Simulation summary

Within r2SCAN+rVV10, a surface Zn atom (bonded to 4 O; 1.3 Å below the adsorbate-free surface's top heavy atom; one of 3 alike) beside reacted ZnEt2 (split into C2H5Zn (on O) and C2H5 (on Zn)) on (0001)-oriented wurtzite-phase ZnO, surface-hydroxylated to 5.6 bridging OH groups/nm² (0.92 nm⁻² coverage) (remark: the slab has an unscreened polarization field; other products may be lower) is found to have a shortest bond length Zn-O of 1.95 Å and a longest bond length Zn-O of 2.12 Å.